Computed values

r2SCAN+U gives trigonal Ba3GaPu2O9 (P3) a number of electrons in occupied 6d states per Pu atom of 1.6, a plutonium 6d band centre (filled states only, valence band top at zero) of -3.56 eV, a number of electrons in occupied 5f states per Pu atom of 4.8, a plutonium 5f band centre (filled states only, valence band top at zero) of -1.70 eV, a number of electrons in occupied 2p states per O atom of 4.9 and an oxygen 2p band centre (filled states only, valence band top at zero) of -2.61 eV.

DFT (r2SCAN) gives tetragonal Ni2RhPt9 (P4/mmm) a mean Bader atomic volume of nickel of 9.9 Å3, a mean Bader atomic volume of rhodium of 13.3 Å3 and a mean Bader atomic volume of platinum of 15.7 Å3.

r2SCAN+U gives monoclinic FeP3O9 (iron(III) metaphosphate) (Cc) a T_N of 8.3 K, a MFA critical temperature T_c of 14 K, a paramagnetic Curie temperature θ_p of -16 K, a total magnon bandwidth W_mag of 1.7 meV, a max. magnon speed of 0.98 km s⁻¹ and a smallest spin wave velocity of 0.33 km s⁻¹.

r2SCAN+U+rVV10 gives orthorhombic Rb2CuMnCl5 (Cmc2_1) a mean Bader atomic volume of rubidium of 26.4 Å3, a mean Bader atomic volume of copper of 16.2 Å3, a mean Bader atomic volume of manganese of 11.7 Å3 and a mean Bader atomic volume of chlorine of 30.8 Å3.

DFT (r2SCAN) gives orthorhombic Ag2Au3Sn (Cmmm) an imaginary part of the interband dielectric function at 3 eV of 7.0 and an imaginary part of the interband dielectric function at 5 eV of 4.7.

DFT (r2SCAN) predicts that Ta2CrFe (Cmcm) has a volume-specific absorption cross-section σ_abs/V of a small sphere in H₂O (400–700 nm) of 11 μm²/μm³ and a volume-specific absorption cross-section σ_abs/V of a small sphere in H₂O (700–1350 nm) of 3.6 μm²/μm³.

DFT (r2SCAN) predicts that Rh5Pt (P4/mmm) has an imaginary part of the interband dielectric function at 3 eV of 15 and an imaginary part of the interband dielectric function at 5 eV of 3.9.

DFT (r2SCAN) predicts that La3ZnAl3 (C2/m) has a formation enthalpy of -0.4 eV per atom.

r2SCAN+rVV10 gives C12H6Br2Cu2FeN8 (C2/c) a hole effective mass at 14 degrees from the crystallographic c direction of 1.6 m₀, a hole effective mass at 14° from the normal to the bc plane of 7.3 m₀ and a hole mass along the b-axis of 15 m₀.

r2SCAN shifted to the HSE06 gap predicts that orthorhombic Zn2PaPuO8 (Cmmm) has a refractive index at 589 nm for light polarized along a of 2.35, a RI at 589 nm (along b) of 2.47 and a n_c(589 nm) of 2.80.

r2SCAN+U gives rhombohedral GeWF6 (R-3) an electron band mass of 20.00 m₀.

DFT (r2SCAN) gives monoclinic CaLaIrGe2 (C2/m) an imaginary part of the interband dielectric function at 0.5 eV of 47, an imaginary part of the interband dielectric function at 0.75 eV of 31, an imaginary part of the interband dielectric function at 1 eV of 22, an imaginary part of the interband dielectric function at 1.25 eV of 19, an imaginary part of the interband dielectric function at 1.5 eV of 17 and an imaginary part of the interband dielectric function at 2 eV of 12.

r2SCAN shifted to the HSE06 gap gives monoclinic K2(PF6)Br (C2/m) a refractive index at 589 nm nearly normal to the ab plane of 1.46, a real part of the refractive index at 589 nm with the electric field 9° off the a axis of 1.48 and a RI at 589 nm (along b) of 1.48.

r2SCAN+U gives rhombohedral ZnCo3O7 (R-3) a bulk modulus B_0 of 120 GPa.

DFT (r2SCAN) gives Cu2RhSe2S (C2/m) an avg. Bader charge (Cu) of 0.47 e, an avg. Bader charge (Rh) of 0.43 e, an avg. Bader charge (Se) of -0.42 e and an avg. Bader charge (S) of -0.53 e.

DFT (r2SCAN) gives tetragonal VNi3Pt4 (I4/mmm) an absolute value of the spin moment μ_S at the V site (SOC included) of 0.69 Bohr magnetons, an absolute value of the spin moment μ_S at the Pt site (SOC included) of 0.18 Bohr magnetons and a total spin magnetic moment with spin-orbit coupling of 2.01 μB per formula unit.